Computed values

Hf5N4 (space group R-3m), Ti-for-Hf substitution (site 1 of 3), 1 in 20 / PET-OMAD-S (machine-learned potential) / substitution energy E_sub: 0.10 eV
Hg2ZnS2Se (space group Cm), Sb-for-S substitution (site 4 of 4), 1 in 12 / LDA (remark: doubtful: it includes the strain energy of another functional's geometry) / substitution energy E_sub: 2.17 eV
cubic AlSb, Bi-for-Al substitution, 1 in 27 / r²SCAN+rVV10 (remark: doubtful) / substitution energy E_sub: 1.75 eV
HfSnPt2Se8 (space group P2/m), Cr substituting for Pt (site 2 of 2), 1 in 4 / r²SCAN+rVV10 / substitution energy E_sub: -0.89 eV
La3In4Ge (space group I4/mcm), Tl substituting for In, 1 in 16 / MS-PBEl (remark: doubtful: it includes the strain energy of another functional's geometry) / substitution energy E_sub: 0.14 eV
W2Rh9Ga (space group P4/mmm), Zr-for-W substitution, 1 in 8 / r²SCAN / substitution energy E_sub: -1.81 eV
tetragonal CsO2 (space group I4/mmm), Rb substituting for Cs, 1 in 8 / MACE-MPA-0 (machine-learned potential) / substitution energy E_sub: 0.07 eV
Sn3Si5C6Ge2 (space group P1), B-for-C substitution (site 4 of 6), 1 in 12 / PBEsol (remark: doubtful) / substitution energy E_sub: -0.66 eV
Hf2Zr3C2N3 (space group R3m), B-for-C substitution (next to 3 Hf and 3 Zr), 1 in 8 / HSE06 (remark: doubtful) / substitution energy E_sub: 1.25 eV
Hf5RuZn4 (space group P4/mmm), Zr-for-Hf substitution (site 1 of 3), 1 in 20 / r²SCAN+rVV10 / substitution energy E_sub: -0.18 eV
GeSb2Te4 (space group R3m), Fe substituting for Ge, 1 in 4 / rev-vdW-DF2 / substitution energy E_sub: 1.24 eV
PdAgF6 (space group P-1), Cl-for-F substitution (site 1 of 6), 1 in 36 / SevenNet-0 (machine-learned potential) (remark: doubtful) / substitution energy E_sub: 1.17 eV